(110)-oriented intermetallic Ba5AgZn4 surface (P4/mmm), 8.5 Å thick / LDA / calculated bandgap: 0.0 eV
GaSiO3 (P-31m) / r²SCAN / conduction-band effective mass: 0.39 m_0